Calculated properties

Within r2SCAN+U, Ti2NbWO8 (P2/m) is found to have a theoretical density of 6.28 g cm⁻³.